Simulation summary

[RPBE//rev-vdW-DF2] the reaction MoCp2* + O* → Mo(cyclo[CCHCHCHCH])(Cp)* + OH* on Mo(110): energy barrier measured from the isolated adsorbed reactants = 1.65 eV